Calculated properties

[LDA] polar o-HfO2 with 6.25% of the cations replaced by Y and 1.56% of the O sites left vacant as compensation, lattice-matched to the polar phase's (001) plane under -1% biaxial strain, own minimum-energy orientation, cation disorder from a single Hf30Y2O63 SQS (remark: not checked against measurements): min(a_pc, b_pc, c_pc) = 4.943 Å, intermediate pseudocubic lattice parameter = 5.062 Å, longest pseudocubic lattice constant = 5.142 Å